[LDA] monoclinic In8PAs6Sb (Cm), neutral Sb-on-As antisite defect (site 5 of 6), 32-atom supercell: calculated ε(lowest unoccupied) − ε(highest occupied) = 0.000 eV
[r²SCANh] trigonal MgAcReO6 (magnesium actinium rhenium oxide) (P312), neutral Re self-interstitial, 27-atom supercell: calculated ε(lowest unoccupied) − ε(highest occupied) = 1.070 eV, total magnetization of the cell = 1 μ_B, maximum site-projected spin moment = 1.485 μ_B
[PBEsol+D3(BJ)] rhombohedral GaIn6P3As4 (R3m): calculated ε(lowest unoccupied) − ε(highest occupied) = 0.000 eV
[r²SCAN+D3(BJ)] rhombohedral Al5In2P3Sb4 (R3m), S-for-P substitution (next to 1 Al and 3 In), 11.1% S doping: calculated ε(lowest unoccupied) − ε(highest occupied) = 0.000 eV
[HSE06] triclinic Al3NPAs (P1), Sb-for-P substitution (site 2 of 2), 1/8 substitution (remark: doubtful: the cell isn't fully relaxed): calculated ε(lowest unoccupied) − ε(highest occupied) = 0.086 eV
[DD-RSH-CAM] α′-gallium sesquisulfide (Cc), Ge-for-S substitution (site 1 of 3), 1/24 substitution: calculated ε(lowest unoccupied) − ε(highest occupied) = 1.867 eV
[HSE06] monoclinic Pb5Sn2Se7 (lead tin selenide) (C2/m), N-for-Se substitution (site 4 of 4), 1/14 substitution: calculated ε(lowest unoccupied) − ε(highest occupied) = 0.000 eV
[HSE06] KTeOF3 (P21), In substituting for Te, 25% In: calculated ε(lowest unoccupied) − ε(highest occupied) = 3.550 eV, total magnetization of the cell = 1 μ_B, maximum site-projected spin moment = 0.883 μ_B
[r²SCAN+D3(BJ)-ATM] Sn3S4Se2 (P3m1), Sb substituting for Se (site 1 of 2), 25% Sb: calculated ε(lowest unoccupied) − ε(highest occupied) = 0.000 eV
[HSE06] Ga2AlB2As5 (Cm), Ge substituting for B (site 1 of 2), 1 in 12: calculated ε(lowest unoccupied) − ε(highest occupied) = 0.000 eV
[HISS] cubic WGa4 intermetallic (Im-3m), neutral W-on-Ga antisite defect, 25-atom supercell (remark: doubtful: the moment doesn't fit the electron count, so bands are partly filled on this k-mesh): calculated ε(lowest unoccupied) − ε(highest occupied) = 0.000 eV, total magnetization of the cell = 3.25 μ_B, maximum site-projected spin moment = 1.979 μ_B
[HSE03] InAlN2 (R3m), As substituting for N (next to 1 Al and 3 In), 1 in 16: calculated ε(lowest unoccupied) − ε(highest occupied) = 0.178 eV
[r²SCAN+D3(BJ)] trigonal TiHf2SSe5 (P3m1), As-for-S substitution, 1/4 substitution: calculated ε(lowest unoccupied) − ε(highest occupied) = 0.000 eV
[r2SCAN] La3LuO6 (R-3), N substituting for O (site 1 of 2), 1 in 24: calculated ε(lowest unoccupied) − ε(highest occupied) = 1.247 eV
[r²SCAN+rVV10] trigonal Al3Ga3As4Sb2 (P3m1), Pb-for-Al substitution (site 3 of 3), 1/12 substitution: calculated ε(lowest unoccupied) − ε(highest occupied) = 0.000 eV
[r²SCAN+rVV10] monoclinic Cs2Ge3Te5 (C2/m), Ba-for-Cs substitution, 1/6 substitution: calculated ε(lowest unoccupied) − ε(highest occupied) = 0.000 eV
[HSE06] orthorhombic Pb3SnS4 (lead tin sulfide) (Amm2), neutral S-on-Pb antisite defect (site 1 of 2), 24-atom supercell: calculated ε(lowest unoccupied) − ε(highest occupied) = 0.579 eV, total magnetization of the cell = 2 μ_B, maximum site-projected spin moment = 0.663 μ_B
[r²SCAN+rVV10] orthorhombic copper metasilicate (Pmma), Bi-for-Si substitution, 1/6 substitution (remark: not the ground state): calculated ε(lowest unoccupied) − ε(highest occupied) = 0.225 eV
[r2SCAN] tetragonal SnHgCuAgTe4 (I-4), neutral Hg-on-Cu antisite defect, 32-atom supercell: calculated ε(lowest unoccupied) − ε(highest occupied) = 0.000 eV
[PBEsol] double perovskite WNiCa2O6, Pt-for-Ni substitution, 1/4 substitution (remark: doubtful: the moment doesn't fit the electron count, so bands are partly filled on this k-mesh): calculated ε(lowest unoccupied) − ε(highest occupied) = 0.000 eV
[N12-SX] trigonal Ga12In12PN19As4 (P3m1): calculated ε(lowest unoccupied) − ε(highest occupied) = 0.000 eV
[PBE0] double perovskite RuNiLa2O6, Sb-for-Ni substitution, 1/4 substitution (remark: doubtful: the k-mesh, or the interpolation on it, may be too coarse): calculated ε(lowest unoccupied) − ε(highest occupied) = 0.609 eV
[HSE06] hexagonal graphite (carbon), substitutional Zn dopant (site 1 of 2), 1/48 substitution (remark: doubtful: a hybrid seldom loses a moment, so this one has probably kept a false state from its start): calculated ε(lowest unoccupied) − ε(highest occupied) = 0.000 eV, total magnetization of the cell = 0.000 μ_B, maximum site-projected spin moment = 0.069 μ_B
[HSE06] chalcopyrite CuGaS2 (I-42d), Bi substituting for S, 1 in 16: calculated ε(lowest unoccupied) − ε(highest occupied) = 0.702 eV, total magnetization of the cell = 1 μ_B, maximum site-projected spin moment = 0.242 μ_B